First-principles data

[r2SCAN on PBEsol geometries] NbSi2 [P6222], antisite disorder, long-range order parameter 0.90, where 1 is ordered and 0 random: electronic density of states at the Fermi energy, N(EF) = 0.35 states/(eV atom), excess energy per atom over the defect-free crystal = 0.136 eV/atom
[PBEsol on rescaled r2SCAN geometries] MoP [P-6m2], free-standing (0001) slab, 1.75 nm thick,, 11 atomic layers, both faces Mo-terminated, with 5.5 O atoms/nm² adsorbed in an ordered layer on the top face: density of states at the Fermi energy per conductor atom = 0.477 states/(eV atom)
[PBEsol on rescaled r2SCAN geometries] CuAl2 [I4/mcm], free-standing 0.57 nm thick (110) film, 5 atomic layers, both faces Al-terminated and cut 1.35 Å above the next Al layer, with 4.9 Cl atoms/nm² adsorbed in an ordered layer on the top face: density of states at the Fermi energy per conductor atom = 0.467 states/(eV atom)
[r2SCAN on rescaled PBEsol geometries] Co [P63/mmc], isolated [10-10] nanowire with a diameter of 0.56 nm, made, 10 atoms per repeat (remark: a lower magnetic state may have been missed): electronic density of states at the Fermi energy, N(EF) = 0.636 states/(eV atom)
[r2SCAN on PBEsol geometries] Ru [P63/mmc], randomly distributed N interstitials, 6.2 per 100 lattice sites: electronic density of states at the Fermi energy, N(EF) = 0.78 states/(eV atom)
[PBEsol on rescaled r2SCAN geometries] Ta [Im-3m], isolated [111] nanowire with a diameter of 0.98 nm, made, 12 atoms per repeat (remark: functionals differ widely on its moments): electronic density of states at the Fermi energy, N(EF) = 1.51 states/(eV atom)
[LDA on PBEsol geometries] AlNi [Pm-3m], site-exchange disorder, long-range order parameter 0.75, where 1 is ordered and 0 random: electronic density of states at the Fermi energy, N(EF) = 0.41 states/(eV atom), excess energy per atom over the defect-free crystal = 0.140 eV/atom
[GGA-PBEsol] Mo2N [I41/amd], randomly distributed H_N substitutional defects, 12.0 per 100 lattice sites, or 36% of the N sites (remark: the perfect host distorts too; even the perfect host changes shape in PBEsol, so it may not keep this structure): electronic density of states at the Fermi energy, N(EF) = 0.53 states/(eV atom)
[r²SCAN] AlTi [P4/mmm], isolated [110] nanowire with a diameter of 0.47 nm, made, indices of the four-atom cell, 3 atoms per repeat, as Al2Ti (remark: the relaxation wasn't fully converged; magnetic here, unlike the bulk, perhaps spuriously; another spin state competes): electronic density of states at the Fermi energy, N(EF) = 0.948 states/(eV atom)
[RPBE on rescaled r2SCAN geometries] Ir [Fm-3m], isolated [100] nanowire with a diameter of 0.84 nm, made, 15 atoms per repeat (remark: the relaxation wasn't fully converged; functionals differ widely on its moments): electronic density of states at the Fermi energy, N(EF) = 1.78 states/(eV atom)
[GGA-PBEsol] ZrN [Fm-3m], randomly placed Si atoms on Zr sites, 2.9 per 100 lattice sites, or 6% of the Zr sites: electronic density of states at the Fermi energy, N(EF) = 0.32 states/(eV atom)
[r2SCAN on PBEsol geometries] Al3Sc [Pm-3m], randomly distributed O interstitials, 12.0 per 100 lattice sites: electronic density of states at the Fermi energy, N(EF) = 0.34 states/(eV atom)
[PBEsol on rescaled r2SCAN geometries] IrSi [Pnma], free-standing 0.44 nm diameter [100] nanowire, 6 atoms per repeat, as Ir3Si3 (remark: partly reconstructed from the ideal cut): electronic density of states at the Fermi energy, N(EF) = 0.526 states/(eV atom)
[GGA-PBEsol] Al3Ni5 [Cmmm], random distribution of aluminum vacancies, 6.2 per 100 lattice sites, or 17% of the Al sites: electronic density of states at the Fermi energy, N(EF) = 0.38 states/(eV atom)
[PBEsol + non-self-consistent spin-orbit coupling on rescaled r2SCAN geometries] Ag [Fm-3m], free-standing (100) slab, 0.41 nm thick,, 2 atomic layers: electronic density of states at the Fermi energy, N(EF) = 0.317 states/(eV atom)
[LDA on PBEsol geometries] RhSi [Pnma], random distribution of rhodium vacancies, 3.0 per 100 lattice sites, or 6% of the Rh sites: electronic density of states at the Fermi energy, N(EF) = 0.32 states/(eV atom)
[PBEsol on rescaled r2SCAN geometries] Al [Fm-3m], isolated [100] nanowire with a diameter of 0.87 nm, made, 15 atoms per repeat: electronic density of states at the Fermi energy, N(EF) = 0.501 states/(eV atom)
[RPBE on rescaled r2SCAN geometries] Mo3Si [Pm-3n], free-standing (110) slab, 0.43 nm thick,, 5 atomic layers, both faces Si-terminated: electronic density of states at the Fermi energy, N(EF) = 0.705 states/(eV atom)
[RPBE on rescaled r2SCAN geometries] TiSi2 [Fddd], free-standing 1.7 nm thick (001) film, with a the shortest axis and c the longest, 8 atomic layers, with 5.1 F atoms/nm² adsorbed in an ordered layer on the top face: density of states at the Fermi energy per conductor atom = 0.395 states/(eV atom)
[GGA-PBEsol] Al3Ru2 [I4/mmm], randomly distributed O interstitials, 12.0 per 100 lattice sites (remark: a cell changed shape, which a film might not allow): electronic density of states at the Fermi energy, N(EF) = 0.31 states/(eV atom)
[RPBE on rescaled r2SCAN geometries] TiN [Fm-3m], free-standing 0.94 nm diameter [111] nanowire, 54 atoms per repeat, as Ti27N27 (remark: functionals differ widely on its moments): electronic density of states at the Fermi energy, N(EF) = 0.521 states/(eV atom)
[r2SCAN on PBEsol geometries] WSi2 [I4/mmm], randomly placed interstitial N atoms, 5.8 per 100 lattice sites: electronic density of states at the Fermi energy, N(EF) = 0.13 states/(eV atom)
[PBEsol on rescaled r2SCAN geometries] Ni2Si [Pnma], isolated [010] nanowire with a diameter of 0.47 nm, made, 6 atoms per repeat, as Ni4Si2: electronic density of states at the Fermi energy, N(EF) = 0.526 states/(eV atom)
[r2SCAN on PBEsol geometries] NTa2 [P-3m1], random distribution of tantalum vacancies, 6.1 per 100 lattice sites, or 9% of the Ta sites: electronic density of states at the Fermi energy, N(EF) = 0.36 states/(eV atom)
[r²SCAN] MoSi2 [I4/mmm], free-standing (001) slab, 0.78 nm thick,, 6 atomic layers, both faces Si-terminated and cut 1.29 Å above the next Mo layer, with 9.7 Cl atoms/nm² adsorbed in an ordered layer on the top face: density of states at the Fermi energy per conductor atom = 0.420 states/(eV atom)
[PBEsol + non-self-consistent spin-orbit coupling on rescaled r2SCAN geometries] IrAl [Pm-3m], free-standing 0.43 nm thick (111) film, 5 atomic layers, both faces Al-terminated: electronic density of states at the Fermi energy, N(EF) = 0.990 states/(eV atom)
[PBEsol + non-self-consistent spin-orbit coupling on rescaled r2SCAN geometries] Mo [Im-3m], free-standing (100) slab, 1.1 nm thick,, 7 atomic layers (remark: functionals differ widely on its moments): electronic density of states at the Fermi energy, N(EF) = 1.01 states/(eV atom)
[r2SCAN on PBEsol geometries] Al3Ni2 [P-3m1], randomly distributed O interstitials, 12.0 per 100 lattice sites, begun on the site that a DFT search chose (remark: the interstitials may not be on their most stable site; many interstitials left their starting site; not fully relaxed): electronic density of states at the Fermi energy, N(EF) = 0.24 states/(eV atom)
[PBEsol on rescaled r2SCAN geometries] NTa [P-6m2], isolated [2-1-10] nanowire with a diameter of 0.92 nm, made, 18 atoms per repeat, as Ta9N9 (remark: functionals differ widely on its moments; another spin state competes): electronic density of states at the Fermi energy, N(EF) = 0.336 states/(eV atom)
[GGA-PBEsol] Al3Ti [I4/mmm], randomly distributed Ti_Al substitutional defects, D022 structure, 3.1 per 100 lattice sites, or 4% of the Al sites: electronic density of states at the Fermi energy, N(EF) = 0.50 states/(eV atom)
[LDA on PBEsol geometries] CaSi [Cmcm], random distribution of calcium vacancies, 6.2 per 100 lattice sites, or 12% of the Ca sites: electronic density of states at the Fermi energy, N(EF) = 0.32 states/(eV atom)
[r²SCAN] CoSi [P213], free-standing 0.78 nm diameter [100] nanowire, 20 atoms per repeat, as Co10Si10 (remark: magnetic here, unlike the bulk, perhaps spuriously; functionals differ widely on its moments): electronic density of states at the Fermi energy, N(EF) = 0.315 states/(eV atom)